{"compound": "W(110) whose terrace holds 0.9 F atoms per nm²", "system": "etch step *WOF + *F → WOF2(g) (the W is an adatom, and takes F from the terrace), 1.13 nm^2 surface supercell", "method": "rev-vdW-DF2//r²SCAN+rVV10", "remark": "not checked against measurements; a structure isn't fully relaxed; its electronic state is in doubt; the open-shell product is less sure", "reaction energy with the separated products as the final state [eV]": 4.93, "energy to desorb the gaseous product [eV]": 4.11, "product desorption energy from the most stable adsorption geometry found [eV]": 4.60}
{"compound": "HCl_ads → Cl_ads + H_ads on the (110) surface of molybdenum", "method": "r²SCAN+rVV10//rev-vdW-DF2", "remark": "not checked against measurements", "reaction energy with each species adsorbed separately [eV]": -2.68}
{"compound": "dissociation of adsorbed cyclo[CH2CH2CH2CH2CH] into cyclo[CH2CH2CH2CHCH]* and H* on Ru(10-15)", "method": "optB88-vdW//rev-vdW-DF2", "remark": "not checked against measurements", "reaction energy with each species adsorbed separately [eV]": -0.52}
{"compound": "CH2NH2_ads → CHNH2_ads + H_ads on silicon-terminated TiSi2(111) with the C54 structure", "method": "optB88-vdW//rev-vdW-DF2", "remark": "not checked against measurements", "reaction energy with each species adsorbed separately [eV]": 0.30}